Calculated properties

compound; symmetry; theory; formation energy from the elements [eV per atom]
Ga4Ir5Li9; P-3m1, #164; DFT-r2SCAN; -0.38